ZrPtGe (F-43m)
functional: DFT (r2SCAN)
mass density: 10.15 g/cc
decomposition energy ΔEd (compound minus competing phases): -222 meV atom⁻¹
atomisation energy per atom: 6.21 eV per atom

LiRaPt2Al2 (Cmmm)
functional: r²SCAN+rVV10
mass density: 8.83 g/cc
decomposition energy ΔEd (compound minus competing phases): 190 meV atom⁻¹
atomisation energy per atom: 4.49 eV per atom
DOS at EF: 0.52 per eV per atom